sapphire (aluminium oxide), Cl-vacancy pair (Cl(O)–V(Al)), charge -1, spin 1/2, about C1 symmetry, nucleus: Al with 6 O at 1.85 to 1.97 Å, 4.0 Å from the atom with the most spin; r2SCAN on HSE06 geometries (remark: the isotropic part lacks core polarization); isotropic component of the aluminum-27 hyperfine interaction 4.15 MHz; ²⁷Al anisotropic hyperfine constant b (A∥ = a + 2b) 1.66 MHz
aluminium nitride, H-N pair (Hᵢ–Nᵢ), charge -1, spin 1/2, about Cs symmetry, nucleus: Al with 5 N at 1.92 to 1.99 Å, 1.94 Å from the atom with the most spin, mean of 2 alike; PBEsol on HSE06 geometries (remark: this charge is never the stable one; the isotropic part lacks core polarization); isotropic component of the aluminum-27 hyperfine interaction -17.7 MHz; ²⁷Al anisotropic hyperfine constant b (A∥ = a + 2b) 2.10 MHz